LiRh3 [#44], r2SCAN structure, axes a < c < b by DFT (PBEsol) → product of bulk resistivity and electron mean free path for current along a, with constant mean free path 4.71 ×10⁻¹⁶ Ω m², product of bulk resistivity and electron mean free path for current along b, with constant mean free path 9.49 ×10⁻¹⁶ Ω m², ρ₀λ product along c (constant mean free path approximation) 7.09 ×10⁻¹⁶ Ω m², resistivity-mean free path product ρλ in the constant-λ approximation (from the orientationally averaged conductivity) 6.54 ×10⁻¹⁶ Ω m²
La3Ta2N6 [I4/mmm], r2SCAN structure by r2SCAN + spin-orbit coupling → product of bulk resistivity and electron mean free path for current along a, with constant mean free path 26.2 ×10⁻¹⁶ Ω m², ρ₀λ product along c (constant mean free path approximation) 720 ×10⁻¹⁶ Ω m², resistivity-mean free path product ρλ in the constant-λ approximation (from the orientationally averaged conductivity) 38.6 ×10⁻¹⁶ Ω m²
Hf2Rh [#227], r2SCAN structure by r2SCAN + spin-orbit coupling → product of bulk resistivity and electron mean free path, ρ₀λ, for constant mean free path 24.1 ×10⁻¹⁶ Ω m²
SrTl2 [#194], r2SCAN structure by DFT (r2SCAN) → product of bulk resistivity and electron mean free path for current along a, with constant mean free path 45.4 ×10⁻¹⁶ Ω m², ρ₀λ product along c (constant mean free path approximation) 48.1 ×10⁻¹⁶ Ω m², resistivity-mean free path product ρλ in the constant-λ approximation (from the orientationally averaged conductivity) 46.3 ×10⁻¹⁶ Ω m²
Nb4NiSi [P4/mcc], r2SCAN structure by hybrid DFT (HSE06) → product of bulk resistivity and electron mean free path for current along a, with constant mean free path 25.9 ×10⁻¹⁶ Ω m², ρ₀λ product along c (constant mean free path approximation) 13.9 ×10⁻¹⁶ Ω m², resistivity-mean free path product ρλ in the constant-λ approximation (from the orientationally averaged conductivity) 20.1 ×10⁻¹⁶ Ω m²
LuRh3C [#221], r2SCAN structure by r2SCAN + spin-orbit coupling → product of bulk resistivity and electron mean free path, ρ₀λ, for constant mean free path 116 ×10⁻¹⁶ Ω m²
tungsten aluminium boride MAB phase by hybrid DFT (HSE06) (remark: not checked against measurements) → product of bulk resistivity and electron mean free path for current along a, with constant mean free path 14.6 ×10⁻¹⁶ Ω m², product of bulk resistivity and electron mean free path for current along b, with constant mean free path 65.8 ×10⁻¹⁶ Ω m², ρ₀λ product along c (constant mean free path approximation) 25.0 ×10⁻¹⁶ Ω m², orientation-averaged ρ₀λ figure of merit in the constant-mean-free-path approximation 24.3 ×10⁻¹⁶ Ω m²
Li8Pb3 [#166], r2SCAN structure by DFT (PBEsol) → product of bulk resistivity and electron mean free path for current along a, with constant mean free path 19.3 ×10⁻¹⁶ Ω m², ρ₀λ product along c (constant mean free path approximation) 42.9 ×10⁻¹⁶ Ω m², resistivity-mean free path product ρλ in the constant-λ approximation (from the orientationally averaged conductivity) 23.7 ×10⁻¹⁶ Ω m²
L12 TaRh3 [#221] by DFT (r2SCAN) (remark: not checked against measurements) → product of bulk resistivity and electron mean free path, ρ₀λ, for constant mean free path 9.98 ×10⁻¹⁶ Ω m²
AuTe2Cl [#63], r2SCAN structure, axes a < c < b by hybrid DFT (HSE06) (remark: without dispersion, so weakly bound layers or chains may lie too far apart; its Fermi surface is small, so slight doping could change this greatly) → product of bulk resistivity and electron mean free path for current along a, with constant mean free path 299 ×10⁻¹⁶ Ω m², product of bulk resistivity and electron mean free path for current along b, with constant mean free path 8310 ×10⁻¹⁶ Ω m², ρ₀λ product along c (constant mean free path approximation) 506 ×10⁻¹⁶ Ω m², resistivity-mean free path product ρλ in the constant-λ approximation (from the orientationally averaged conductivity) 552 ×10⁻¹⁶ Ω m²
SrNiSn3 [#107], r2SCAN structure by DFT (r2SCAN) → product of bulk resistivity and electron mean free path for current along a, with constant mean free path 18.3 ×10⁻¹⁶ Ω m², ρ₀λ product along c (constant mean free path approximation) 23.1 ×10⁻¹⁶ Ω m², resistivity-mean free path product ρλ in the constant-λ approximation (from the orientationally averaged conductivity) 19.7 ×10⁻¹⁶ Ω m²
Ti5Ge3 [P63/mcm], r2SCAN structure by DFT (PBEsol) → product of bulk resistivity and electron mean free path for current along a, with constant mean free path 28.6 ×10⁻¹⁶ Ω m², ρ₀λ product along c (constant mean free path approximation) 16.7 ×10⁻¹⁶ Ω m², resistivity-mean free path product ρλ in the constant-λ approximation (from the orientationally averaged conductivity) 23.2 ×10⁻¹⁶ Ω m²
CaPtGe [Pnma], r2SCAN structure, axes b < a < c by DFT (r2SCAN) → product of bulk resistivity and electron mean free path for current along a, with constant mean free path 24.4 ×10⁻¹⁶ Ω m², product of bulk resistivity and electron mean free path for current along b, with constant mean free path 13.8 ×10⁻¹⁶ Ω m², ρ₀λ product along c (constant mean free path approximation) 17.1 ×10⁻¹⁶ Ω m², resistivity-mean free path product ρλ in the constant-λ approximation (from the orientationally averaged conductivity) 17.5 ×10⁻¹⁶ Ω m²
La2InGe2 [#127], r2SCAN structure by hybrid DFT (HSE06) → product of bulk resistivity and electron mean free path for current along a, with constant mean free path 32.6 ×10⁻¹⁶ Ω m², ρ₀λ product along c (constant mean free path approximation) 15.0 ×10⁻¹⁶ Ω m², resistivity-mean free path product ρλ in the constant-λ approximation (from the orientationally averaged conductivity) 23.4 ×10⁻¹⁶ Ω m²
ScOs2 [#194] by RPBE (remark: not checked against measurements) → product of bulk resistivity and electron mean free path for current along a, with constant mean free path 17.6 ×10⁻¹⁶ Ω m², ρ₀λ product along c (constant mean free path approximation) 6.09 ×10⁻¹⁶ Ω m², orientation-averaged ρ₀λ figure of merit in the constant-mean-free-path approximation 10.8 ×10⁻¹⁶ Ω m²
WCoP [Pnma], r2SCAN structure, axes b < a < c by r2SCAN + spin-orbit coupling → product of bulk resistivity and electron mean free path for current along a, with constant mean free path 49.2 ×10⁻¹⁶ Ω m², product of bulk resistivity and electron mean free path for current along b, with constant mean free path 15.9 ×10⁻¹⁶ Ω m², ρ₀λ product along c (constant mean free path approximation) 23.5 ×10⁻¹⁶ Ω m², resistivity-mean free path product ρλ in the constant-λ approximation (from the orientationally averaged conductivity) 23.8 ×10⁻¹⁶ Ω m²
LuPt2B [#180], r2SCAN structure by r2SCAN + spin-orbit coupling → product of bulk resistivity and electron mean free path for current along a, with constant mean free path 84.7 ×10⁻¹⁶ Ω m², ρ₀λ product along c (constant mean free path approximation) 74.7 ×10⁻¹⁶ Ω m², resistivity-mean free path product ρλ in the constant-λ approximation (from the orientationally averaged conductivity) 81.0 ×10⁻¹⁶ Ω m²
Pd5TlSe [#123], r2SCAN structure by hybrid DFT (HSE06) → product of bulk resistivity and electron mean free path for current along a, with constant mean free path 20.5 ×10⁻¹⁶ Ω m², ρ₀λ product along c (constant mean free path approximation) 21.9 ×10⁻¹⁶ Ω m², resistivity-mean free path product ρλ in the constant-λ approximation (from the orientationally averaged conductivity) 20.9 ×10⁻¹⁶ Ω m²
Zr2InC MAX phase [P63/mmc], r2SCAN structure by DFT (r2SCAN) → product of bulk resistivity and electron mean free path for current along a, with constant mean free path 16.1 ×10⁻¹⁶ Ω m², ρ₀λ product along c (constant mean free path approximation) 77.1 ×10⁻¹⁶ Ω m², resistivity-mean free path product ρλ in the constant-λ approximation (from the orientationally averaged conductivity) 21.8 ×10⁻¹⁶ Ω m²
MgPd5P [#123] by LAK (remark: not checked against measurements) → product of bulk resistivity and electron mean free path for current along a, with constant mean free path 21.0 ×10⁻¹⁶ Ω m², ρ₀λ product along c (constant mean free path approximation) 13.9 ×10⁻¹⁶ Ω m², orientation-averaged ρ₀λ figure of merit in the constant-mean-free-path approximation 18.0 ×10⁻¹⁶ Ω m²
LuCu4Al8 [#139], r2SCAN structure by DFT (r2SCAN) → product of bulk resistivity and electron mean free path for current along a, with constant mean free path 17.8 ×10⁻¹⁶ Ω m², ρ₀λ product along c (constant mean free path approximation) 15.6 ×10⁻¹⁶ Ω m², resistivity-mean free path product ρλ in the constant-λ approximation (from the orientationally averaged conductivity) 17.0 ×10⁻¹⁶ Ω m²
Hf4CuP [P4/mcc], r2SCAN structure by hybrid DFT (HSE06) → product of bulk resistivity and electron mean free path for current along a, with constant mean free path 20.4 ×10⁻¹⁶ Ω m², ρ₀λ product along c (constant mean free path approximation) 13.8 ×10⁻¹⁶ Ω m², resistivity-mean free path product ρλ in the constant-λ approximation (from the orientationally averaged conductivity) 17.6 ×10⁻¹⁶ Ω m²
chromium tetraboride [#58], r2SCAN structure, axes c < a < b by LAK → product of bulk resistivity and electron mean free path for current along a, with constant mean free path 30.9 ×10⁻¹⁶ Ω m², product of bulk resistivity and electron mean free path for current along b, with constant mean free path 38.1 ×10⁻¹⁶ Ω m², ρ₀λ product along c (constant mean free path approximation) 112 ×10⁻¹⁶ Ω m², resistivity-mean free path product ρλ in the constant-λ approximation (from the orientationally averaged conductivity) 44.4 ×10⁻¹⁶ Ω m²
Hf2PbC [P63/mmc] by LAK (remark: not checked against measurements) → product of bulk resistivity and electron mean free path for current along a, with constant mean free path 9.78 ×10⁻¹⁶ Ω m², ρ₀λ product along c (constant mean free path approximation) 40.7 ×10⁻¹⁶ Ω m², orientation-averaged ρ₀λ figure of merit in the constant-mean-free-path approximation 13.1 ×10⁻¹⁶ Ω m²